Calculated properties

Compound, Symmetry, Functional, E_f [eV per atom]
monoclinic BST50, Cm, r2SCAN+rVV10, -3.50
monoclinic ordered BiBr0.5Cl2.5, C2/m, r2SCAN+D4, -1.10
triclinic AlGaCaO4, P1, hybrid DFT (HSE06), -2.71
ThRh6As4, P-6m2, DFT (r2SCAN), -0.73
monoclinic palladium diselenide, -, optB86b-vdW, -0.29
rhombohedral zinc cyanamide, R3m, DFT (r2SCAN), -0.14
orthorhombic Ni2Y3Ge3, Cmcm, DFT (r2SCAN), -0.88
half-Heusler IrZrAs, -, DFT (r2SCAN), -1.06
HfTe4Cl6, P-1, r2SCAN+D4, -1.18
tetragonal Sn4In24AgRh4, P4/m, DFT (r2SCAN), -0.19
trigonal Th3Li2K3P4, P-3m1, r2SCAN+rVV10, -1.05
orthorhombic Zr2SmF11, Ibam, DFT (r2SCAN), -4.16
Ca2Pt2Ge, C2/c, DFT (r2SCAN), -1.03
Hf2N2S, P-3m1, DFT (r2SCAN), -1.98
hexagonal Pd2YLiAs2, P6_3/mmc, DFT (r2SCAN), -0.96
rhombohedral Li4SeBr2, R3m, r2SCAN+rVV10, -1.54